First-principles data

orthorhombic Ga4P3As (Amm2)
functional: HSE06@PBE
calculated minimum direct band gap: 2.114 eV